First-principles data

Q: What does ωB97M-V//ωB97X-D3(BJ) give for the gas-phase addition reaction of WOF4 with SiH4 giving WH(SiH3O)F4 (remark: not checked against measurements)?
A: The ΔH_rxn at 298 K is 9.4 kJ/mol, the ΔG_rxn (100 °C, 1 bar) is 51.5 kJ/mol, the ΔG_rxn (200 °C, 1 bar) is 64.0 kJ/mol, the ΔG_rxn (300 °C, 1 bar) is 76.6 kJ/mol and the ΔG_rxn (400 °C, 1 bar) is 89.1 kJ/mol.

Q: What does ωB97M(2)//PBE0-D3(BJ) give for the gas-phase reaction Cd(OEt)2 → Cd(OH)(OEt) + C2H4 (remark: not checked against measurements)?
A: The enthalpy of reaction at 298 K is 52.2 kJ/mol.

Task: estimate the ωB97M-V//PBE0-D3(BJ) result for the gas-phase reaction MoHBr4 → MoBr3 + HBr (remark: not checked against measurements).
Answer: enthalpy of reaction at 298 K 32.5 kJ/mol, ΔG_rxn at 298 K and 1 bar -12 kJ/mol, ΔG_rxn at 500 K and 1 bar -44 kJ/mol and ΔG_rxn at 700 K and 1 bar -75 kJ/mol

Task: estimate the CCSD(T)//PBE0-D3(BJ) result for the gas-phase reaction SiH3N(C(CH3)(NCH3))(CH3) → CH3NC(CH3)NCH2 + SiH4 (remark: not checked against measurements).
Answer: enthalpy of reaction at 298 K 165.5 kJ/mol

Task: estimate the ωB97M-V//ωB97X-D3(BJ) result for the gas-phase reaction RuCp2 + Si(NH2)4 → Ru(NHSi(NH2)3)Cp + CpH (second reactant: a molecular model of an amino group; surface modeled: silicon nitride) (remark: not checked against measurements; the new group bends back onto the metal, which a surface may not allow).
Answer: ΔH_rxn at 298 K 204.9 kJ/mol, ΔG_rxn (100 °C, 1 bar) 189.3 kJ/mol, ΔG_rxn (200 °C, 1 bar) 186.0 kJ/mol, ΔG_rxn (300 °C, 1 bar) 182.8 kJ/mol and ΔG_rxn (400 °C, 1 bar) 179.9 kJ/mol

Task: estimate the PBE0-D3(BJ) result for the gas-phase reaction AsH2(nPr) → AsH + C3H8 (remark: not checked against measurements).
Answer: enthalpy of reaction at 298 K 127.2 kJ/mol and molar reaction entropy Δ_rS_m at 298 K and 1 bar 143 J/(mol K)

Task: estimate the r2SCAN-D4//ωB97X-D3(BJ) result for BBr3 + SiCl3 → BBr2 + SiBrCl3 (abstraction, gas phase).
Answer: ΔH_rxn at 298 K 29.7 kJ/mol

Task: estimate the PBE0-D3(BJ)//ωB97X-D3(BJ) result for RuF5 + SiH3 → RuF4 + SiH3F (abstraction, gas phase) (remark: the same calculation in ωB97M-V missed its lab check on transition metals' reaction enthalpies).
Answer: ΔH_rxn at 298 K -358.9 kJ/mol

Task: estimate the ωB97M(2)//PBE0-D3(BJ) result for the gas-phase reaction AlMe2(OEt) → AlMe2(OH) + C2H4 (remark: not checked against measurements).
Answer: enthalpy of reaction at 298 K 52.5 kJ/mol

Task: estimate the r2SCAN-D4//PBE0-D3(BJ) result for the gas-phase reaction Pt(acac)2 → Pt(CH3C(O)CHCO)(acac) + CH3 (acac: acetylacetonate) (remark: not checked against measurements).
Answer: enthalpy of reaction at 298 K 289.1 kJ/mol

Q: What does PBE0-D3(BJ)//ωB97X-D3(BJ) give for the gas-phase abstraction Pt(MeCp)(CH3)3 + OH → Pt(cyclo[C(CH2)CHCHCHCH])(CH3)3 + H2O (remark: the same calculation in ωB97M-V missed its lab check on transition metals' reaction enthalpies)?
A: The ΔH_rxn at 298 K is -108.1 kJ/mol.

Q: What does CCSD(T)//PBE0-D3(BJ) give for the gas-phase reaction MoCp(CO)2(NO) → Mo(CO)2(NO) + Cp (remark: not checked against measurements; a large T1 diagnostic; the program warned about an electronic state)?
A: The enthalpy of reaction at 298 K is 539.9 kJ/mol.

Task: estimate the ωB97M(2)//PBE0-D3(BJ) result for the gas-phase reaction Sr(Me-amd)2 + H2O → Sr(OH)(Me-amd) + HMe-amd (Me-amd: N,N'-dimethylacetamidinato) (remark: not checked against measurements).
Answer: enthalpy of reaction at 298 K 35.2 kJ/mol

Q: What does RPBE//PBE0-D3(BJ) give for the gas-phase reaction Al(CH3CH(CH3)O)(N(CH3)2)2 → AlH(N(CH3)2)2 + CH3C(CH3)O (remark: not checked against measurements)?
A: The enthalpy of reaction at 298 K is 116.5 kJ/mol.

Q: What does ωB97M-V//PBE0-D3(BJ) give for the gas-phase reaction SiMe(NMe2)3 + HF → SiF(NMe2)3 + CH4?
A: The enthalpy of reaction at 298 K is -165.5 kJ/mol, the ΔG_rxn at 298 K and 1 bar is -166 kJ/mol, the ΔG_rxn at 500 K and 1 bar is -166 kJ/mol and the ΔG_rxn at 700 K and 1 bar is -165 kJ/mol.

Task: estimate the ωB97M-V//ωB97X-D3(BJ) result for the gas-phase reaction Hf(N(CH3)2)3Cp + HOSiH2OSiH2OH → Hf(OSiH2OSiH2OH)(N(CH3)2)3 + CpH (second reactant: a molecular model of a pair of neighbouring silanols; surface modeled: silica) (remark: not checked against measurements; the new group bends back onto the metal, which a surface may not allow; a species has a lower, rearranged form).
Answer: ΔH_rxn at 298 K -39.5 kJ/mol, ΔG_rxn (100 °C, 1 bar) -33.2 kJ/mol, ΔG_rxn (200 °C, 1 bar) -30.8 kJ/mol, ΔG_rxn (300 °C, 1 bar) -28.2 kJ/mol and ΔG_rxn (400 °C, 1 bar) -25.4 kJ/mol

Q: What does PBE0-D3(BJ) give for the gas-phase reaction Sn(NHtBu)4 → Sn(NH2)(NHtBu)3 + Me2C=CH2 (remark: not checked against measurements)?
A: The enthalpy of reaction at 298 K is 69.0 kJ/mol and the molar reaction entropy Δ_rS_m at 298 K and 1 bar is 201 J/(mol K).

Task: estimate the r2SCAN-D4//ωB97X-D3(BJ) result for the gas-phase reaction MoF6 + SiH3NHSiH3 → Mo(N(SiH3)2)F5 + HF (second reactant: a molecular model of an imide bridge; surface modeled: silicon nitride) (remark: not checked against measurements).
Answer: ΔH_rxn at 298 K 33.3 kJ/mol

Q: What does ωB97M-V//ωB97X-D3(BJ) give for the gas-phase reaction WCl5 + SiH3OSiOSiH3 → W(SiCl(OSiH3)2)Cl4 (second reactant: a molecular model of a twofold Si, which is a silylene; surface modeled: silica) (remark: not checked against measurements; the new group bends back onto the metal, which a surface may not allow; strong spin-orbit coupling is left out; the bond is only partly broken in the product)?
A: The ΔH_rxn at 298 K is -182.8 kJ/mol, the ΔG_rxn (100 °C, 1 bar) is -109.7 kJ/mol, the ΔG_rxn (200 °C, 1 bar) is -90.1 kJ/mol, the ΔG_rxn (300 °C, 1 bar) is -70.6 kJ/mol and the ΔG_rxn (400 °C, 1 bar) is -51.2 kJ/mol.

Q: What does rev-vdW-DF2//PBE0-D3(BJ) give for the gas-phase reaction cyclo[CH(CH2CH3)CH2CH2CH2CH2] → cyclo[CH(CH2)CH2CH2CH2CH2] + CH3 (remark: not checked against measurements)?
A: The enthalpy of reaction at 298 K is 365.4 kJ/mol.

Task: estimate the r2SCAN-D4//ωB97X-D3(BJ) result for the gas-phase protolysis SiCl(CH3)3 + N2H4 → Si(CH3)3(NHNH2) + HCl.
Answer: ΔH_rxn at 298 K 55.4 kJ/mol

Task: estimate the ωB97M-V//ωB97X-D3(BJ) result for the gas-phase reaction Hf(CH3)2Cp2 + cyclo[OSiH2OSiH2] → Hf(OSiH2OSiH2(cyclo[CHCHCHCHCH]))(CH3)2Cp (second reactant: a molecular model of a siloxane ring of two Si; surface modeled: silica) (remark: not checked against measurements).
Answer: ΔH_rxn at 298 K -61.4 kJ/mol, ΔG_rxn (100 °C, 1 bar) -12.7 kJ/mol, ΔG_rxn (200 °C, 1 bar) 2.5 kJ/mol, ΔG_rxn (300 °C, 1 bar) 17.8 kJ/mol and ΔG_rxn (400 °C, 1 bar) 33.2 kJ/mol

Task: estimate the ωB97M-V//ωB97X-D3(BJ) result for the gas-phase reaction Ru(chd)(CO)2 + SiF(OH)(OSiH3)2 → RuH(OSiF(OSiH3)2)(chd)(CO)2 (second reactant: a molecular model of a silanol beside a fluoride; surface modeled: silica; chd: 1,3-cyclohexadiene) (remark: not checked against measurements; the path may end in a higher isomer of the product).
Answer: ΔH_rxn at 298 K -49.2 kJ/mol, ΔG_rxn (100 °C, 1 bar) 34.3 kJ/mol, ΔG_rxn (200 °C, 1 bar) 57.2 kJ/mol, ΔG_rxn (300 °C, 1 bar) 79.9 kJ/mol and ΔG_rxn (400 °C, 1 bar) 102.6 kJ/mol

Task: estimate the r2SCAN+rVV10//PBE0-D3(BJ) result for the gas-phase reaction Si(CH3)3(OC(CF3)(CHC(CF3)(O))) → Si(CH2)(CH3)(OC(CF3)(CHC(CF3)(O))) + CH4 (remark: not checked against measurements).
Answer: enthalpy of reaction at 298 K 98.0 kJ/mol